First-principles data

| compound | symmetry | system | method | result |
|---|---|---|---|---|
| Pt1 Rh2 Zr5 | Fmmm | Ag_Rh, site fraction 1/8 | r2SCAN | a-axis lattice constant 9.271 Å; unit-cell parameter b 9.919 Å; c 13.86 Å; ⟨d⟩ from the doped site to its 9 NNs 2.879 Å; change in average atomic volume 0.869 % |
| Ca2 Ge4 Ir3 Ni1 | C222 | In_Ge (site 1 of 3), site fraction 1/12 | LDA | mean density of states in a window of roughly ±0.4 eV centred on E_F 0.555 states/eV per atom |